Calculated properties

Task: estimate the DFT-PBEsol result for the neutral V_Re defect in LiReO₃ (space group R3c, #161) (periodic cell with 40 atoms).
Answer: electronic density of states near the Fermi level (within about 0.4 eV) 0.334 states/eV per atom

Q: What does DFT-HSE06 give for a (001) slab of VMo (space group P4/nmm, #129) (film thickness 12.2 Å) (remark: doubtful: the cells may differ in a second way, such as a distortion that only some of them made, so their differences needn't come from the stated change)?
A: The electronic density of states near the Fermi level (within about 0.2 eV) is 1.028 states/eV per atom.

Q: What does PET-OMAD-S (machine-learned potential) give for Ti₂Pt₆Cu₃Ag (space group Cm, #8)?
A: The polycrystalline transverse sound velocity is 2.317 km/s and the θ_D from elastic constants is 319.4 K.

Task: estimate the vdW-DF2 result for Ca₂PdCu₄Ge₃ (space group P4̄m2, #115).
Answer: electronic density of states near the Fermi level (within about 0.4 eV) 0.403 states/eV per atom